Calculated properties

MnPdCl₆ in R3̄ was studied in HSE, where its E_f equals -0.77 eV atom⁻¹.
Fr2HgO2 in I4/mmm was studied in r²SCAN, where its calculated energy gap equals 2.22 eV.
Within r²SCAN, Zn₃Ge₃N₄ in I2₁2₁2₁ is found to have an E_f of -0.20 eV atom⁻¹.
CsK₃CdAsP(0001) surface in R3m was studied in r²SCAN, where its E_surf equals 0.13 J m⁻².
Within r²SCAN, ThOsTa₂O₃ in Cmme is found to have a volumetric mass density of 13.33 g/cm^3, a decomposition energy (negative if stable) of 159 meV/atom, an E_coh of 7.90 eV atom⁻¹ and a N(E_F) of 0.16 per eV per atom.
Within r²SCAN, B2S in I41/amd is found to have a magnetic moment per atom of 0.00 μB/atom.
Cr2TiNb16VO14 in P4/mmm was studied in r²SCAN, where its volumetric mass density equals 7.25 g/cm^3, its decomposition energy (negative if stable) equals 79 meV/atom, its E_coh equals 6.47 eV atom⁻¹ and its N(E_F) equals 0.36 per eV per atom.
Within r²SCAN, Sc₃ZrO(0 1 0) surface in Cm is found to have an E_surf of 1.51 J m⁻².
Within r²SCAN, diopside-type CaMgGe₂O₆(1 1 0) surface is found to have an IP of 7.37 eV.
Within r²SCAN, the (0001) surface of MgScHfTiO6 in R3 (remark: may be polar) is found to have an E_surf of 1.19 J m⁻².
Within r²SCAN, BaBe(BF₄)F₃ in P2₁ is found to have a volumetric mass density of 3.69 g/cm^3, a decomposition energy (negative if stable) of 34 meV/atom and an E_coh of 5.42 eV atom⁻¹.
Within r²SCAN, GdCuO₂ in R3̄m is found to have a maximum local magnetic moment of 6.86 μB, a μ_0M of 0.00 T and an energy gain of the FM state over the most stable alternative spin configuration of -4 meV per magnetic atom.